First-principles data

GaAs1−xSbx (x = 0.75)/InxAl1−xAs (x = 0.75) heterojunction (substrate: GaAs0.25Sb0.75(001))
functional: HSE06 + spin-orbit coupling
conduction band discontinuity ΔEc (positive if higher in the second layer): -0.360 eV
valence band discontinuity ΔEv (positive if higher in the first layer): 0.619 eV
calculated Eg(first layer): 0.570 eV
calculated Eg(second layer): 0.829 eV

tetragonal Cu2ZnSiTe4 (103) on β-Ba2TiO4 (010)
functional: r²SCAN+rVV10 with HSE06 band edges
valence band discontinuity ΔEv (positive if higher in the film): 2.69 eV
conduction band discontinuity ΔEc (positive if higher in the film): -2.19 eV

cubic Rb2O (111) on rock-salt NaH (100), lattice match 2
functional: r²SCAN+rVV10 with HSE06 band edges
valence band discontinuity ΔEv (positive if higher in the film): 2.47 eV
conduction band discontinuity ΔEc (positive if higher in the film): 0.321 eV

C2 Ga3 Ti6 (space group P6_3/mcm, No. 193)
functional: r²SCAN
enthalpy of formation: -0.6 eV per atom

L21 Co2FeAl (110) deposited on cubic NaCl (100), lattice match 3
functional: r²SCAN+rVV10
shortest interfacial contact distance: 2.70 Å
interfacial dipole shift: 1.17 eV

PtTi on amorphous HfO2
functional: r²SCAN
remark: a learned potential made the glass; this method failed a lab check: effective work function on HfO₂
effective work function (EWF): 3.77 eV

rock-salt TiC (space group Fm-3m), partner: Ru(0001)
functional: r²SCAN+rVV10
work of adhesion to Ru(0001) (r2SCAN+rVV10): 3.67 J/m²
r2SCAN+rVV10 wetting ratio with Ru(0001): 0.57
interfacial energy γ with the ruthenium (0001) surface calculated using r2SCAN+rVV10: 1.63 J/m²

P63/mmc Ti2AlN(10-10) on P42/mnm SnO2(101), fit 3
functional: r²SCAN+rVV10
shortest interfacial contact distance: 1.78 Å
interfacial dipole shift: -1.52 eV